Relaxed structures from a DFT study of the etch step (*Ge)3GeH + Br(g) → (*Ge)3Ge• + HBr(g) (Br• taking H) on Ge(111), with one H on each top Ge atom

They can include metastable forms, forms that only their symmetry keeps from distorting, and reference structures, such as a clean host or a free molecule. Many lattices were held, and may come from another functional. Learned potentials proposed many of the starting structures, and made any amorphous part.

A slab (1 Br, 54 Ge and 18 H atoms, net moment 1 μB), relaxed in r2SCAN+rVV10 with the first 27 atoms held:
73
Lattice="11.9997 0 0 -5.9999 10.3921 0 0 0 27.5" pbc="T T F"
H 0 0 6
H 4 0 6
H 8 0 6
H -2 3.464 6
H 2 3.464 6
H 6 3.464 6
H -4 6.928 6
H 0 6.928 6
H 4 6.928 6
Ge 0 0 7.541
Ge 4 0 7.541
Ge 8 0 7.541
Ge -2 3.464 7.541
Ge 2 3.464 7.541
Ge 6 3.464 7.541
Ge -4 6.928 7.541
Ge 0 6.928 7.541
Ge 4 6.928 7.541
Ge 0 2.309 8.358
Ge 4 2.309 8.358
Ge 8 2.309 8.358
Ge -2 5.773 8.358
Ge 2 5.773 8.358
Ge 6 5.773 8.358
Ge -4 9.237 8.358
Ge 0 9.237 8.358
Ge 4 9.237 8.358
Ge 0.002 2.311 10.796
Ge 4 2.308 10.794
Ge 8.003 2.311 10.796
Ge -1.997 5.775 10.796
Ge 1.997 5.777 10.797
Ge 6.004 5.775 10.798
Ge -3.991 9.243 10.794
Ge -0.006 9.245 10.793
Ge 4.001 9.244 10.797
Ge 2.002 1.156 11.62
Ge 6.003 1.158 11.615
Ge 10.004 1.158 11.62
Ge 0.001 4.618 11.621
Ge 4.001 4.622 11.605
Ge 8.005 4.619 11.617
Ge -1.996 8.082 11.617
Ge 2 8.088 11.604
Ge 6.004 8.087 11.605
Ge 2.002 1.161 14.064
Ge 6.005 1.157 14.057
Ge 10 1.163 14.065
Ge 0.003 4.628 14.065
Ge 4.003 4.61 14.06
Ge 8.003 4.625 14.059
Ge -1.995 8.089 14.06
Ge 1.993 8.098 14.056
Ge 6.012 8.097 14.06
Ge 4.005 0.006 14.848
Ge 6.008 3.464 14.847
Ge -3.992 6.932 14.847
Ge 4.005 6.931 14.78
Ge 0.002 0.011 14.855
Ge 8.004 0.008 14.858
Ge -1.996 3.472 14.851
Ge 2 3.468 14.854
Ge 0.004 6.935 14.854
H 0.008 0.002 16.403
H 4.011 0.003 16.396
H 8 0.002 16.405
H -1.996 3.47 16.4
H 2.011 3.469 16.403
H 6.006 3.462 16.396
H -3.991 6.936 16.395
H 0.011 6.942 16.402
H 3.731 7.146 16.842
Br 3.395 7.501 18.261

A slab (1 Br, 54 Ge and 18 H atoms, net moment 1 μB), relaxed in r2SCAN+rVV10 with the first 27 atoms held:
73
Lattice="11.9997 0 0 -5.9999 10.3921 0 0 0 27.5" pbc="T T F"
H 0 0 6
H 4 0 6
H 8 0 6
H -2 3.464 6
H 2 3.464 6
H 6 3.464 6
H -4 6.928 6
H 0 6.928 6
H 4 6.928 6
Ge 0 0 7.541
Ge 4 0 7.541
Ge 8 0 7.541
Ge -2 3.464 7.541
Ge 2 3.464 7.541
Ge 6 3.464 7.541
Ge -4 6.928 7.541
Ge 0 6.928 7.541
Ge 4 6.928 7.541
Ge 0 2.309 8.358
Ge 4 2.309 8.358
Ge 8 2.309 8.358
Ge -2 5.773 8.358
Ge 2 5.773 8.358
Ge 6 5.773 8.358
Ge -4 9.237 8.358
Ge 0 9.237 8.358
Ge 4 9.237 8.358
Ge -0.002 2.311 10.796
Ge 3.998 2.306 10.793
Ge 8 2.312 10.796
Ge -2 5.775 10.796
Ge 1.997 5.775 10.798
Ge 6.001 5.776 10.798
Ge -3.996 9.243 10.793
Ge -0.007 9.243 10.793
Ge 3.999 9.244 10.797
Ge 2 1.156 11.615
Ge 6.001 1.157 11.614
Ge 10 1.157 11.623
Ge 0 4.618 11.618
Ge 4.001 4.619 11.608
Ge 8.002 4.619 11.618
Ge -1.999 8.082 11.617
Ge 1.999 8.086 11.604
Ge 6.002 8.086 11.605
Ge 2.002 1.148 14.057
Ge 6.006 1.148 14.055
Ge 10.005 1.149 14.067
Ge 0.004 4.617 14.062
Ge 4.005 4.597 14.064
Ge 8.005 4.615 14.062
Ge -1.996 8.082 14.06
Ge 1.992 8.09 14.056
Ge 6.013 8.086 14.058
Ge -1.993 3.46 14.849
Ge 2 3.454 14.848
Ge 6.012 3.453 14.849
Ge -3.993 6.923 14.847
Ge 0.004 6.924 14.849
Ge 4.002 6.921 14.776
Ge -1.994 10.39 14.843
Ge 8.005 0 14.856
Ge -5.994 10.389 14.856
H 4.009 0 16.392
H -1.99 3.463 16.398
H 2.008 3.453 16.397
H 6.009 3.45 16.397
H -3.993 6.929 16.395
H 0.011 6.931 16.397
H -5.981 10.385 16.403
H 1.995 10.387 16.403
H 3.968 7.337 16.81
Br 3.927 7.925 18.195
